DFT results

When W$_{3}$Be on an amorphous ZrO$_{2}$ substrate is calculated with r²SCAN (remark: a learned potential made the glass; this method failed a lab check: effective work function on HfO₂), the effective work function is 4.048 eV.

When largely disordered HfLa on amorphous ZrO2 with 2 O/nm² between them is calculated with r²SCAN (remark: a learned potential made the glass; this method failed its lab check), the effective work function is 3.444 eV.

We ran r²SCAN on crystalline Ta$_{3}$Pb on an amorphous ZrO$_{2}$ substrate (remark: a learned potential made the glass; this method failed its lab check) and found that its effective work function is 3.782 eV.

When crystalline MoTiN$_{2}$ on an amorphous HfO$_{2}$ substrate, with 4.5 interfacial O atoms per nm² is calculated with r²SCAN (remark: a learned potential made the glass; this method failed its lab check), the effective work function is 5.324 eV.

We ran r²SCAN on Re$_{3}$Mn on an amorphous ZrO$_{2}$ substrate (remark: a learned potential made the glass; this method failed a lab check: effective work function on HfO₂) and found that its effective work function is 4.189 eV.

We ran r²SCAN on MoTi on an amorphous HfO$_{2}$ substrate (remark: a learned potential made the glass; this method failed a lab check: effective work function on HfO₂) and found that its effective work function is 3.686 eV.

We ran r²SCAN on crystalline MoN on an amorphous ZrO$_{2}$ substrate, with 7 interfacial O atoms per nm² (remark: a learned potential made the glass; this method failed its lab check) and found that its effective work function is 5.426 eV.

When AlZr on an amorphous SiO$_{2}$ substrate is calculated with r²SCAN (remark: a learned potential made the glass), the effective work function is 3.795 eV, the work function of the parted electrode is 3.850 eV and the unrelaxed work of separation is 1.105 J/m².

We ran r²SCAN on TaTl on an amorphous HfO$_{2}$ substrate (remark: a learned potential made the glass; this method failed a lab check: effective work function on HfO₂) and found that its effective work function is 3.978 eV.

We ran r²SCAN on largely disordered La$_{3}$Cr on an amorphous HfO$_{2}$ substrate, with 7 interfacial O atoms per nm² (remark: a learned potential made the glass; this method failed its lab check) and found that its effective work function is 3.320 eV.

We ran r²SCAN on crystalline Zr$_{3}$WC$_{4}$ on an amorphous HfO$_{2}$ substrate, with 4.5 interfacial O atoms per nm² (remark: a learned potential made the glass; this method failed its lab check) and found that its effective work function is 3.708 eV.

We ran r²SCAN on crystalline Nb$_{3}$ZrN$_{4}$ on an amorphous ZrO$_{2}$ substrate, with 4.5 interfacial O atoms per nm² (remark: a learned potential made the glass; this method failed its lab check) and found that its effective work function is 4.444 eV.